When a substitutional Nb impurity at the Ti site in 1T-TiSe2 (site fraction 1/9) is calculated with HSE06+D3(BJ), the density of states within about 0.4 eV of the Fermi level is 0.232 states/eV per atom.

We ran DFT-PBEsol on a neutral Ni vacancy in NiAg2Al3 (space group P-6m2) (24-atom cell) and found that its density of states within about 0.4 eV of the Fermi level is 0.293 states/eV per atom.

We ran DFT (r2SCAN) on Rb5SrK2Zn4Ge4 (space group No. 8) (dopants far apart) (remark: doubtful) and found that its net spin moment of the cell is 0.000 μB.

We ran PBE0-1/3 on TiSe2O6 (space group No. 14) and found that its computed band gap is 5.50 eV.